Q: What does DFT-r2SCAN give for an O atom (bonded to 4 In; 3.14 Å from the defect) at an O vacancy holding two H (charge +2; as one H on metal and a hydroxyl; the missing O was bonded to 4 In; nearest metals In at 2.1 Å, In at 2.2 Å, In at 2.3 Å, In at 2.3 Å and In at 3.4 Å) in amorphous 10:1:1 indium-gallium-zinc oxide (remark: not checked against measurements; a learned potential made the glass; without the cell's charged background, about 0.2 eV higher per unit of positive charge; with the core hole its sign may differ)?
A: The O 1s XPS binding energy shift (initial-state approximation) referenced to the mean of all O sites in the defect-free film is 0.12 eV and the initial-state chemical shift of the O 1s XPS binding energy from the same atom's defect-free value is 0.09 eV.

Q: What does transition-state theory on optB88-vdW//r2SCAN+rVV10 give for MoCl5 adsorbed on a full inhibitor layer of acetic acid (bound by AcOH + NH2* → C2H3O2* + NH3; 4.3 per nm²), less one molecule per cell, on amorphous Si3N4 with 4.3 NH2 and 4.3 NH per nm² (1.16 nm² cell, gas at 10 Pa) (remark: not checked against measurements; one patch of a glass that a learned potential made; the slab has a lower form; with estimated vibrations)?
A: The log₁₀ of the equilibrium fractional surface coverage of the undissociated molecule at 400 °C, reactions excluded is -4.8.

Task: estimate the r2SCAN-D4/SMD//B3LYP-D4 result for the aqueous cleavage of the Ge-O bond of Ge(OH)3-OGe(OH)3 (a cluster model of GeO2) by HF with H3O⁺ (3 further explicit waters, etchant at 1 mol/L, its parts already together, associative path) (remark: this method missed its lab check).
Answer: overall free-energy barrier ΔG‡ (25 °C, largest climb from the reactants or any earlier minimum) 26.7 kJ mol⁻¹ and log10 of the Eyring rate constant per bond (s⁻¹) at 25 °C and 1 M preassociated etchant 8.1

Q: What does transition-state theory on r2SCAN+rVV10 (no better than guessing on published processes) give for the initial uptake of tetrakis(dimethylamido)hafnium with no inhibitor on bare W(110) versus 4H-SiC(0001), with one H on each top Si atom (10 Pa precursor partial pressure) (remark: this method missed its lab check on sticking probabilities; first steps on ideal surfaces, not a film's selectivity; this approach missed its lab check on selectivity; uptake on H-terminated SiC is rough; uptake on W(110) may be too high)?
A: The log10 of the uptake rate on W(110) over that on H-terminated SiC (150 °C) is 14.5, the log10 of the uptake rate on W(110) over that on H-terminated SiC (250 °C) is 13.6 and the log10 of the uptake rate on W(110) over that on H-terminated SiC (350 °C) is 12.8.

Q: What does RPBE give for the jump of one host Ti atom into a neighboring Ti vacancy in TiSi2 [Cmcm] (3.57 Å jump with fractional vector 0, 0, 1) (remark: not checked against measurements)?
A: The forward hop barrier is 5.31 eV.

Task: estimate the DFT-HSE06 result for N on O's site next to Sn on Si's site in α-quartz SiO2 [P3221] (charge 0, spin 1/2, about C1 symmetry, nucleus: O with 2 Si at 1.61 to 1.62 Å, 2.65 Å from the atom with the most spin).
Answer: PAW-sphere p spin population of the atom 0.034 electrons

Task: estimate the DFT-r2SCAN result for zinc-blende SiC (3C, F-43m) containing 7.6×10²⁰ Al atoms/cm³ in place of 1.56% of the C atoms (neutral dopants arranged periodically, cell fixed to the undoped r2SCAN cell) (remark: not checked against measurements).
Answer: direction-averaged linear strain of the lattice at zero stress 0.470 %, dopant-induced linear strain normalized to dopant density 6.22 Å^3 and computed strain-induced band-gap shift (dopant lattice strain only) 0.009 eV

Task: estimate the HSE06 on r2SCAN geometries result for an O atom (bonded to 2 Ga and 1 Zn; 2.28 Å from the defect) at interstitial H (charge -1; as a hydroxyl; nearest metals Zn at 2.4 Å, Ga at 2.6 Å, In at 2.6 Å, In at 2.7 Å and Ga at 2.9 Å) in low-density a-InGaZnO4 (ρ = 5.24 g/cm³) (remark: such values missed their lab check; a learned potential made the glass; metals trap two of the electrons, and in HSE06 such forms are almost never as stable as charge +1).
Answer: electric quadrupole coupling constant C_Q of the O-17 nucleus 5.01 MHz

Q: What does DD-PBE0 on HSE06 geometries give for nitrogen-site phosphorus (PN) in wurtzite AlN [P63mc, hexagonal] (charge +1, spin 1/2, about C3v symmetry, nucleus: Al with 4 N at 1.86 to 1.92 Å, 4.79 Å from the atom with the most spin, mean of 3 alike) (remark: the isotropic part lacks core polarization)?
A: The ²⁷Al isotropic hyperfine coupling constant is 3.96 MHz and the ²⁷Al anisotropic hyperfine constant b (A∥ = a + 2b) is 1.44 MHz.

Task: estimate the ωB97M-V/C-PCM//B3LYP-D4 result for the aqueous cleavage of the Ge-F bond of [GeF5-F]²⁻ by acid hydrolysis with H3O⁺ (3 further explicit waters, etchant at 1 mol/L, an alternative to the lowest path found, dissociative path) (remark: this method missed its lab check; the vibrations don't confirm a saddle).
Answer: overall free-energy barrier ΔG‡ (25 °C, largest climb from the reactants or any earlier minimum) 72.7 kJ mol⁻¹

Task: estimate the RPBE//rev-vdW-DF2 result for the reaction SiCl2N(CH3)2* → N(CH3)2* + SiCl2* on Si-terminated TiSi(210) (axes b < c < a).
Answer: forward barrier E_a,fwd, referenced to the adsorbed reactant 0.60 eV

Task: estimate the LDA on r2SCAN geometries result for 1/2[110](001) slip in TiN [Fm-3m, cubic] (remark: not checked against measurements).
Answer: γ_usf with in-plane atomic positions held fixed and relaxation along the plane normal 2722 mJ/m²

Q: What does DD-RSH-CAM give for the tantalum interstitial (Ta(i)) in ordered Ge0.25Si0.75 [P-4m2, tetragonal] (chemically ordered alloy) (remark: a lower state may be missing; this method missed its lab check)?
A: The lowest stable defect charge state is 0.00 e.

Q: What does CCSD(T)//ωB97X-D3(BJ) give for IrCl2(NH2) → IrCl2 + NH2 (gas phase) (remark: not checked against measurements)?
A: The BDE(0 K) is 2.72 eV.

Task: estimate the r2SCAN+rVV10 result for a 5-layer stack of WS2 in AbA BaB AcA BaB AbA stacking (sites lettered from the bottom, anions in capitals) (remark: not checked against measurements).
Answer: VB edge position at Γ relative to E_vac on the upper side -5.299 eV, layer 1 contribution to the VBM (layers counted from the bottom) 4 %, layer 2 contribution to the VBM (layers counted from the bottom) 24 %, layer 3 contribution to the VBM (layers counted from the bottom) 43 %, layer 4 contribution to the VBM (layers counted from the bottom) 24 % and layer 5 contribution to the VBM (layers counted from the bottom) 4 %

Task: estimate the HSE06 on r2SCAN geometries result for an O atom (neighbours Ga at 1.84 Å (which has 3 O), In at 2.05 Å (6 O), In at 2.28 Å (6 O); 3.01 Å from the defect) at an O vacancy (charge +1; the missing O was bonded to 2 In, 1 Ga and 1 Zn; nearest metals Ga at 2.0 Å, Zn at 2.5 Å, In at 2.7 Å, In at 3.1 Å and In at 3.6 Å) in amorphous 3:2:1 indium-gallium-zinc oxide (remark: not checked against measurements; a learned potential made the glass; it may ionize in a larger cell; this form is never the stable one in HSE06).
Answer: Fermi contact coupling A_iso of ¹⁷O -62.1 MHz, ¹⁷O hyperfine principal value (smallest in magnitude) -54.3 MHz, ¹⁷O hyperfine tensor eigenvalue of second-largest magnitude -54.6 MHz and largest-magnitude principal component of the oxygen-17 hyperfine interaction -77.3 MHz

Q: What does B2GP-PLYP-D3(BJ)//ωB97X-D3(BJ) give for the dissociative attachment process e + CoClBr → Br + CoCl⁻ in the gas phase (remark: not checked against measurements)?
A: The thermodynamic threshold energy at 0 K is 2.33 eV.

Task: estimate the LAK + Landauer transport result for P-decorated Σ11 (113)[1-10] STGB of FCC Rh (solute in interstitial positions, 8.35 per nm² of boundary area) (remark: the same calculation in r2SCAN missed its lab check on pure metals' clean boundaries; the solute changed the boundary's structure; may not be converged).
Answer: solute-induced increase in specific grain boundary resistance 0.326 fΩ m², area-normalized resistance 0.512 fΩ m², ⟨R⟩, average electron reflection probability 54.9 % and G/A (Landauer) 1.073 ×10¹⁵ S/m²

Task: estimate the ωB97X-D3(BJ) result for the TS for gas-phase activation of NH3 by Co(CO)2(NO) via oxidative addition to form CoH(NH2)(CO)2(NO) (reaction path with 2S+1 = 1) (remark: spin-contaminated).
Answer: length of the breaking N–H bond 1.85 angstrom, breaking-bond N-H MBO 0.24, forming Co–N bond length 1.98 angstrom, MBO(Co···N) for the bond being formed 0.73, forming Co–H bond length 1.45 angstrom and MBO(Co···H) for the bond being formed 0.66

Task: estimate the RPBE//rev-vdW-DF2 result for Zr5Al3 [I4/mcm, tetragonal] (remark: not checked against measurements).
Answer: Gibbs energy of formation, harmonic approximation, 200 °C -0.364 eV/atom, Gibbs energy of formation, harmonic approximation, 300 °C -0.361 eV/atom and Gibbs energy of formation, harmonic approximation, 400 °C -0.358 eV/atom

Q: What does RPBE ΔSCF on r2SCAN+rVV10 geometries give for a C atom (bonded to 3 H and C) of intact adsorbed acetic acid on Ir(111), with a quarter layer of O in fcc hollows (2×2) (coverage 0.98 per nm²) (remark: not checked against measurements; at best metastable, as a reacted form is lower; the hole is probably overscreened in this small cell)?
A: The ΔBE(C 1s) vs. C bonded to 3 H and C in AcOH(g) after adding Φ of the adsorbate-free surface is -0.46 eV.

Q: What does CCSD(T)//PBE0-D3(BJ) give for the gas-phase reaction Al(C2H5)2(hfac) → AlH(C2H5)(hfac) + C2H4 (hfac: hexafluoroacetylacetonate) (remark: the same calculation in ωB97M-V missed its lab check on main-group barriers)?
A: The one-step enthalpy of activation, 298 K is 220.5 kJ mol⁻¹.

Task: estimate the CCSD(T)//ωB97X-D3(BJ) result for the gas-phase dissociative ionization e⁻ + SnF(NH2) → Sn(NH2) + F⁺ + 2 e⁻ (remark: not checked against measurements).
Answer: thermodynamic threshold energy at 0 K 22.58 eV

Task: estimate the rev-vdW-DF2 result for the step H2O* + Cl* → HCl* + OH* on the Ni-terminated δ-Ni2Si(100) surface (axis setting b < a < c) (remark: not checked against measurements).
Answer: reaction energy for separately adsorbed reactants and products 0.80 eV

Task: estimate the r2SCAN-D4/SMD//B3LYP-D4 result for H3O⁺-assisted hydrolysis of Sn(OH)3–OSn(OH)3 (a cluster mimicking SnO2) at the Sn–O bond in water (1 further explicit water, etchant at 1 mol/L, hydrolysis) (remark: this method missed its lab check; the metal has fewer neighbors than in many solids, so may react far more easily than its film; the metal may hold too few waters; with so few waters the separated reactants lie too high, so the etchant seems too reactive; ωB97M-V's barriers on metals are below measured ones; forms with a further bridge, which can be much lower, were left out).
Answer: overall free-energy barrier ΔG‡ (25 °C, largest climb from the reactants or any earlier minimum) 39.5 kJ mol⁻¹ and log10 of the reaction rate per bond in 1/s from the Eyring equation at 25 °C with 1 M etchant 5.9

Q: What does a collision-limit estimate on r2SCAN-D4//PBE0-D3(BJ) give for the gas-phase reaction ZnCl(OiPr) → ZnCl + OiPr (remark: not checked against measurements)?
A: The log10(k∞,max/s⁻¹) at 200 °C is -18.4, the log10(k∞,max/s⁻¹) at 300 °C is -11.9 and the log10(k∞,max/s⁻¹) at 400 °C is -7.4.

Q: What does transition-state theory on HSE06-D3(BJ)//r2SCAN+rVV10 give for the reaction Ge (second layer) + Si (top layer) → Ge (top layer) + Si (second layer) (direct exchange between the top two layers; the two bonded atoms swap places directly, with no adatom or vacancy to help) on Cl-covered Si(001)-2×1, strained by +3.0% in its plane (2.51 nm² cell) (remark: not checked against measurements)?
A: The log10 of the rate constant in s⁻¹ at 400 °C is -14.0, the log10 of the rate constant in s⁻¹ at 600 °C is -7.7, the log10 of the rate constant in s⁻¹ at 800 °C is -3.7 and the log10 of the rate constant in s⁻¹ at 1000 °C is -1.0.

Task: estimate the LAK + defect scattering theory result for the chlorine interstitial (Cl(i)) in CoSi [P213, cubic] (remark: not checked against measurements; only the initial slope, as a whole at.% may add far less; may not be converged with the cell's size; a host atom left its site as it relaxed).
Answer: residual resistivity per atomic percent in the dilute limit 1890 μΩ cm per at.%

Q: What does one-shot HSE06 on r2SCAN+rVV10 orbitals and geometries give for an unsupported 6-cation-layer HfO2 (100) slab cleaved from the monoclinic P21/c phase (surface loading of 2 HCl for every 27 Å² of each face) (remark: this method missed its lab check; sensitive to the arrangement of H; the k-mesh can miss a band edge)?
A: The ionization energy (IE) from the bulk VBM to the mean vacuum level of the two faces is 9.36 eV.

Task: estimate the DFT-r2SCAN result for a Zn atom (neighbours O at 1.95, 1.97, 1.97 and 1.98 Å; nearest metal Zn at 2.85 Å; 3.56 Å from the defect) at interstitial H (charge 0; as H on metal; nearest metals Zn at 1.7 Å, Zn at 1.9 Å, Ga at 2.9 Å, Zn at 3.6 Å and Ga at 3.7 Å) in gallium zinc oxide (amorphous, 1 Ga per 2 Zn) (remark: a learned potential made the glass; the structure isn't a minimum in HSE06; this form is never the stable one in HSE06).
Answer: s contribution to the local spin moment in the PAW sphere -0.001 electrons, atomic p spin population (PAW sphere) -0.001 electrons and d-projected spin population within the atomic PAW sphere 0.003 electrons

Q: What does ωB97X-D3(BJ) give for gaseous SiH(OEt)2⁻ (singlet, anion of: diethoxohydridosilicon)?
A: The central atom–ligand distance d(Si–H) is 1.559 angstrom, the shortest center-to-ligand Si-O distance is 1.742 angstrom, the center-to-ligand d_max(Si–O) is 1.753 angstrom, the smallest angle subtended at silicon by its hydrogen and oxygen neighbours is 93 deg, the largest ∠H–Si–O is 97 deg and the angle subtended at Si by two O atoms is 101 deg.

Task: estimate the DFT-r2SCAN result for the complex formed by oxygen-site nitrogen and a native gallium interstitial (N(O)–Ga(i)) in β-Ga2O3 [C2/m, monoclinic] (charge +2, at a 3-fold site of O and a 4-fold site of Ga, C1 but nearly Cs symmetry, local vibrational mode: the only one, mainly a stretch of Ga-N) (remark: its lab check passed, but had no case like this).
Answer: ν_harm(¹⁵N) − ν_harm(¹⁴N) for isotopic substitution of the defect N -21.8 cm-1